DFT results

We ran r2SCAN molecular dynamics on one impact of a neutral 5 eV F atom on pristine TiN(100) (at normal incidence, aim 0.1 Å from the highest Ti, passing 0.10 Å from Ti at depth 0.2 Å and 0.10 Å from N at depth 2.2 Å, slab at T = 0 K, depths relative to the highest host atom (positive below, negative above)) (remark: the total energy wasn't well conserved; one trajectory, not a mean) and found that its ΔE_pot(t = 1 fs) is -2.93 eV, its ΔE_pot(t = 7.9 fs) is -4.05 eV, its ΔE_pot(t = 14.3 fs) is -4.95 eV, its ΔE_pot(t = 20.6 fs) is 3.86 eV, its ΔE_pot(t = 25.7 fs) is -3.61 eV and its ΔE_pot(t = 35.4 fs) is -1.23 eV.
When the gas-phase abstraction reaction between Mo(N(CH3)2)4 and CH3 producing Mo(CH3NCH2)(N(CH3)2)3 plus CH4 is calculated with transition-state theory with Eckart tunneling on PBE0-D3(BJ)//ωB97X-D3(BJ) (remark: not checked against measurements; overstated, as the saddle lies below the reactants), the log10 of the high-pressure-limit rate constant (cm³ molecule⁻¹ s⁻¹) at 100 °C is -13.7, the log10 of the high-pressure-limit rate constant (cm³ molecule⁻¹ s⁻¹) at 200 °C is -13.8, the log10 of the high-pressure-limit rate constant (cm³ molecule⁻¹ s⁻¹) at 300 °C is -13.8 and the log10 of the high-pressure-limit rate constant (cm³ molecule⁻¹ s⁻¹) at 400 °C is -13.8.
We ran r²SCAN on an O atom (bonded to 2 Ga and 1 Zn; 3.31 Å from the defect) at an O vacancy (charge +2; the missing O was bonded to 1 Ga and 2 Zn; nearest metals Zn at 2.0 Å, Ga at 2.0 Å, Zn at 2.2 Å, Ga at 3.2 Å and Zn at 3.2 Å) in Ga-Zn-O in the amorphous phase (Ga:Zn at. ratio 1:2) (remark: not checked against measurements; a learned potential made the glass; includes a lasting rearrangement of the glass; without the cell's charged background, about 0.2 eV higher per unit of positive charge; with the core hole its sign may differ) and found that its ΔE_B(O 1s, initial state) with respect to the pristine-film O average is 0.21 eV and its initial-state contribution to the O 1s binding energy shift, referenced to the same atom with no defect present is 0.14 eV.
We ran rev-vdW-DF2 on an ordered monolayer of the phosphonic acid C6H6F9O3P (R-PO(OH)2 → RPO3H* + H*, R = 1H,1H,2H,2H-perfluorohexyl, H* on a surface anion) on bare (001) surface of the monoclinic polymorph of WO3 (1.84 molecules per square nanometre, with 1 in the computational cell) (remark: protons moved, so the layer isn't quite the equation's product) and found that its N_gauche in the tails is 0 per cell, its avg. no. of bonds to substrate is 1 per molecule and its O_ads–W_surf bond distance is 2.14 Å.
When an O atom (bonded to 3 Hf at 1.98 to 2.15 Å; 5.1 Å from the defect's centre; 3.3 Å into the amorphous HfO2 from the interface) at a Se vacancy with added 2 F (charge 0; 1.3 Å into the monolayer WSe2 from the interface) in a stack of amorphous HfO2 on monolayer WSe2 is calculated with HSE06 on HSE06+D3(BJ) geometries (remark: one small model of the interface), the ground-state intrinsic atomic orbital charge q_IAO of O is -0.78 e.
When a C atom (in a molecule with no bond to the surface; bonded to N and 3 C; one of 2 alike) of intact adsorbed Mo(NtBu)2(NMe2)2 on β-Si3N4 (0001) with surface densities of 6.0 nm⁻² for NH2 and 6.0 nm⁻² for NH (areal coverage of 0.67 per square nanometer) is calculated with r2SCAN on r2SCAN+rVV10 geometries, the ground-state partial charge on C from Bader analysis is 0.47 e, the Bader charge of C with the core hole (hole charge included) is -0.66 e and the number of electrons gained by the adsorbate on core-hole formation from Bader analysis, which overestimates the charge transfer is 0.05.
We ran r2SCAN+rVV10 on the band of the antisymmetric Cu-N stretch of N bonded to two C and two Cu (mixed with the skeletal bend at N bonded to two C and two Cu; one mode per cell) at the reacting site after the step SiMe3(NMe2) → SiMe3* + NMe2* on bare Cu(110) (1.1 nm² cell) (remark: the product may have lower forms) and found that its mean length of the bonds involved in the stretch is 1.973 Å, its Cartesian interatomic force constant along the bond is 5.8 eV/Å² and its share of the assigned vibration in the band is 59 %.
When the TiBr4 + PH3 → Ti(PH2)Br3 + HBr protolysis transition state in the gas phase (reaction path with 2S+1 = 1) is calculated with ωB97X-D3(BJ), the imaginary frequency magnitude is 656 cm^-1 and the Hirshfeld group charge Q of the atoms originating from the first reactant is -0.09 e.
When Sn interstitial migration in c-BN (path: the lowest for long-range travel, charge +2) is calculated with GGA-PBEsol (remark: not checked against measurements), the activation barrier for hopping is 6.55 eV.
We ran PBE0-D3(BJ)//ωB97X-D3(BJ) on the gas-phase dissociation Fe(CO)3(PF3) → Fe(CO)3 + PF3 (remark: not checked against measurements; a ground state's spin is unsure) and found that its bond cleavage energy at 0 K is 1.37 eV.
We ran r²SCAN on Ge substituting for Cu at the (211) twin boundary in θ-CuAl2 (solute swapped for a Cu atom 0.7 Å from the plane of the boundary, one per 0.74 nm² of boundary area) (remark: not checked against measurements) and found that its bulk-to-segregation-site energy difference for the solute, substitutional in bulk CuAl2 as reference (negative = exothermic segregation) is -0.19 eV.
We ran ωB97M-V//r2SCAN+rVV10 on the reaction Zr(OCH3)* + 3 F* → Zr vacancy + ZrF3(OCH3)(g) at a top Zr atom (originally bonded to 6 F; already out on the surface, 6.4 Å from its lattice site) on fluorinated m-ZrO2(-111), F areal density 18.0 × 10¹⁴ cm⁻² (with surface reconstruction, 1.33 nm² surface cell) (remark: not checked against measurements; includes a rearrangement of the surface; the surface has many rebuilt forms, and lower ones may exist; the surface is metastable, as it has a lower form) and found that its ΔE_des of the etch product is 2.87 eV.
When F_Te in free-standing monolayer 2H-MoTe2 is calculated with r2SCAN+rVV10 + SOC (remark: such values missed their lab check), the ε(−2/−1) − E_v is 1.61 eV, the E_c − ε(−2/−1) is -0.57 eV and the position of the -1/-2 defect transition level relative to E_vac is -3.33 eV.
We ran ωB97X-D3(BJ) on the gas-phase abstraction ScCp2Cl + GeH3 → ScCp2 + GeH3Cl and found that its entropy change of the reaction at 298 K and 1 bar is 4.4 J/(mol K) and its zero-point energy correction to the reaction enthalpy is 0.4 kJ mol⁻¹.
When the reaction O-H* + SiCl4 + pyridine → O-SiCl3* + pyridine·HCl (first ligand exchange) on SiO2(101) (α-cristobalite, 4.9 single silanols/nm²) (slab area 1.63 nm² per cell) is calculated with HSE06-D3(BJ)//r2SCAN+rVV10 with a ωB97M-V cluster correction (remark: r2SCAN+rVV10 missed its lab check on barriers), the transition-state energy above the adsorbed reactants is 0.64 eV, the transition-state energy relative to the separated reactants is -0.74 eV, the reverse activation barrier E_a,r with respect to the adsorbed products is 1.48 eV and the overall E_a (max. rise from any state to a later state, incl. desorption) is 1.39 eV.
We ran r²SCAN on defect complex of N_O and H near the interface of amorphous Al2O3 on amorphous InGa3Zn2O8 (6.3 angstroms inside the InGa3Zn2O8 (amorphous) from interface 1) (remark: one site in one model; one charge is only metastable; the glass itself may hold the carrier; the passivant doesn't stay bonded at the defect; includes a wider rearrangement of the stack; an unsure charge correction; the same calculation in HSE06 missed its lab check) and found that its trap energy E_T − E_V for the +5/+4 transition, with respect to the a-InGa3Zn2O8 valence band is 1.73 eV.
We ran r2SCAN with HSE06 band edges on interstitial Ta in Al7BN8 (Cm) (an ordered alloy) (remark: a lower state may be missing; the guest may have taken a host atom's site; an unsure finite-size correction) and found that its 0–0 transition energy for hole capture starting from charge state +2 is 2.70 eV, its relaxation energy for hole capture in charge state +2 is 0.68 eV, its avg. phonon energy (h⁺ capture at q = +2) is 90 meV, its Huang–Rhys factor S (lower bound, hole capture, q = +2) is 7.5, its classical activation barrier to radiationless hole capture at a centre of charge +2 is 1.51 eV and its PL FWHM (300 K, hole capture, initial charge +2) is 0.60 eV.
We ran harmonic transition-state theory on optB88-vdW//rev-vdW-DF2 on the reaction HCHO* → HCO* + H* on Rh(111) precovered with 9.9 CO per nm² (1.01 nm² cell) (remark: the same calculation in rev-vdW-DF2 missed its lab check on clean surfaces' barriers; the barrier may be too high, as the path starts above the reactants' lowest state) and found that its base-10 logarithm of the forward reaction rate constant in s⁻¹ at 200 °C is 6.1, its base-10 logarithm of the forward reaction rate constant in s⁻¹ at 300 °C is 7.2, its base-10 logarithm of the forward reaction rate constant in s⁻¹ at 400 °C is 7.9 and its base-10 logarithm of the per-site reverse rate constant in s⁻¹ at 300 °C and unit coverages is 5.6.
We ran HSE06 on O interstitial migration in α-CaF2 (path: the lowest for long-range travel, charge 0) (remark: not checked against measurements) and found that its activation barrier for hopping is 0.43 eV.
When a defect pair of a W-on-Hf substitution and a S-on-O substitution in monoclinic HfO2 (most stable configuration of each charge state) is calculated with DD-r2SCAN (remark: not checked against measurements), the relaxation volume in charge state +2 with the Fermi level at the valence band maximum is -3.1 Å³, the charge-state +2 relaxation volume, Fermi level pinned to the conduction band edge is -0.6 Å³, the sensitivity of the defect formation energy to biaxial tensile strain in the (001) plane, charge state +2, electron chemical potential at the VBM is -151 meV/% and the ∂E_form/∂ε for [100] uniaxial loading with free lateral relaxation, tensile strain positive, charge +2, Fermi energy at the VBM is 91 meV/%.
When Si at the Σ5(001) twist GB in fcc Al (substitutional at Al site, 2.51 solute atoms/nm²) is calculated with r²SCAN (remark: the solute changed the boundary's structure), the minimum Si-Al distance is 2.55 Å and the expansion normal to the boundary relative to the clean boundary is -0.06 Å.
When an ordered monolayer of the amine C12H27N (R-NH2 → RNH2*, R = dodecyl) on bare Ru(10-10) is calculated with r2SCAN+rVV10 on rev-vdW-DF2 geometries (remark: not checked against measurements; a small difference, which magnifies errors), the energy change per molecule added on taking the packing density from 3.49 to 4.36 per nm² (negative if energy is released) is -2.0 eV.
We ran HSE06 on r2SCAN geometries on an O atom (bonded to 4 In; 3.54 Å from the defect) at interstitial H (charge +1; as a hydroxyl; nearest metals Zn at 2.5 Å, In at 2.7 Å, In at 2.8 Å, In at 2.8 Å and In at 3.4 Å) in amorphous In-Ga-Zn-O (In:Ga:Zn = 10:1:1) (remark: such values missed their lab check; a learned potential made the glass) and found that its ¹⁷O quadrupole coupling C_Q (eQV_zz/h) is 1.68 MHz.
When wurtzite ZnO with Ca on 8.33% of the cation sites ((0001) film at -2% biaxial strain, one quasi-random Zn44Ca4O48 cell, lowest unconstrained path found for polarization reversal in 48 formula units) is calculated with GGA-PBEsol (remark: not checked against measurements), the ΔE_sw (switching barrier) is 55.9 meV per formula unit.
When an O atom (bonded to 2 Al at 1.76 to 1.84 Å and 1 Ga at 1.80 Å; 2.8 Å from the defect's centre; 0.2 Å into the amorphous Al2O3 from the interface) at an O vacancy with added F (charge +1; 1.2 Å into the amorphous In3GaZn2O8 from the interface) in a stack of a-Al2O3 on a-In3GaZn2O8 is calculated with HSE06 ΔSCF (remark: atoms' shifts narrowly missed their lab check; one small model of the interface), the change in the same atom's O 1s binding energy on introducing the defect is 0.65 eV.
When the aqueous oxidation of the Si-H bond of Si(OSiH3)(SiH3)2-H (a cluster model of silicon's native oxide) by H2O2 with HCl (3 further explicit waters, etchant at 1 mol/L, its parts already together, multistep oxidation) is calculated with ωB97M-V/SMD//B3LYP-D4 (remark: this method missed its lab check; the change with temperature is unreliable), the Gibbs energy of activation at 80 °C taken as the largest increase from the reactants or any preceding minimum is 129.0 kJ mol⁻¹ and the log10 of the Eyring rate constant per bond (s⁻¹) at 80 °C and 1 M preassociated etchant is -6.2.
We ran r²SCAN on Br trapped at a vacancy of Mo in MoN (Pnma) (Br next to 5 Mo and 6 N, host N displaced off the lattice sites) (remark: rough, from a coarse k-mesh) and found that its relaxation volume is 14.9 Å³.
We ran r2SCAN on HSE06 geometries on a defect pair of a Zr-on-Y substitution and a Ca-on-Y substitution in cubic Y2O3 (Ia-3) (charge -1, spin 1/2, on the Y site with 6 O at a mean 2.28 Å and the Y site with 6 O at a mean 2.28 Å, about C1 symmetry, nucleus: Ca with 6 O at 2.35 to 2.44 Å, part of the defect, 3.57 Å from the atom with the most spin) and found that its C_Q(⁴³Ca) is -4.13 MHz and its net spin within the atom's Voronoi cell is 0.001 electrons.
When SiH2I2 adsorbed on fluorinated rutile TiO2(110) with 5.2 terminal and 5.2 bridging F per nm² (undissociated, 0.87 molecules/nm²) is calculated with RPBE-D3//r2SCAN+rVV10 (remark: not checked against measurements; the gap nearly closes, so it's sensitive to the cell and method; depends on the slab's thickness; the surface is metastable, as it has a lower form; at best metastable, as a reacted form is lower in r2SCAN+rVV10), the E_ads (negative for stable adsorption) is -0.45 eV.
We ran HSE06 ΔSCF on r2SCAN+rVV10 geometries on a surface Al atom (bonded to 5 O; 2.4 Å below the adsorbate-free surface's top heavy atom) beside intact adsorbed AlCl3 on clean a-Al2O3 slab (areal coverage of 0.90 per square nanometer) (remark: its lab check passed, but had no case like this; one small patch, and a learned potential made the glass; partly dissociated, with a bond stretched by over 18%; a bond of the surface opens) and found that its Al 2p3/2 binding energy shift relative to the substrate peak is 0.47 eV.
We ran LAK on r2SCAN geometries on an In atom (with a share of the trapped electrons; neighbours O at 2.14, 2.14, 2.23, 2.56 and 2.62 Å; nearest metal In at 3.05 Å; 1.74 Å from the defect) at an O vacancy with one H 2.0 Å away (charge -1; as H on metal; the missing O was bonded to 3 In; the metals nearest to the vacant site are In at 1.7 Å, In at 1.7 Å, In at 2.2 Å, Ga at 3.6 Å and Ga at 3.6 Å) in amorphous In-Ga-Zn-O (In:Ga:Zn = 3:1:2) (remark: such values missed their lab check, which had only other elements; a learned potential made the glass; metals trap two of the electrons, and in HSE06 such forms are almost never as stable as charge +1; the sign means little, as η is near 1) and found that its ¹¹⁵In quadrupole coupling C_Q (eQV_zz/h) is -221 MHz and its EFG tensor asymmetry is 0.88.
We ran PBEsol on r2SCAN geometries on an Ag atom occupying an Ti site in amorphous Ti42C17N41 (average over sites) (remark: not checked against measurements; a learned potential made the glass; some hops differ from the host atom's; only 1 site gave a value; sites were chosen for an easy hop of the host's atom) and found that its attractive interaction energy with a neighbouring Ti vacancy (negative if repulsive) is 0.95 eV.